Calculated properties

transition-state theory on ωB97M(2)//PBE0-D3(BJ) predicts that the gas-phase reaction Hf(tBu)Cl3 → HfHCl3 + Me2C=CH2 (remark: not checked against measurements) has a log10 of the first-order rate coefficient at the high-pressure limit, in s⁻¹, at 200 °C of -1.6, a log10 of the first-order rate coefficient at the high-pressure limit, in s⁻¹, at 300 °C of 1.1 and a log10 of the first-order rate coefficient at the high-pressure limit, in s⁻¹, at 400 °C of 3.0.